compound, symmetry, case, functional, result
Hf2ZrCN, R3m, -, r2SCAN, cell parameter a 3.274 Å; c 23.78 Å; ρ 10.70 g/cm³; mean distance to the closest neighbouring atom 2.235 Å; minimum first-shell distance around C 2.218 Å; distance from carbon to the furthest atom in its first coordination sphere 2.374 Å
WTiS2Se2, "P3m1, trigonal", at 1.5 GPa, rev-vdW-DF2, cell parameter a 3.326 Å; c 11.93 Å; ρ 6.594 g/cm³; mean distance to the closest neighbouring atom 2.455 Å; minimum first-shell distance around Se 2.539 Å; distance from selenium to the furthest atom in its first coordination sphere 2.570 Å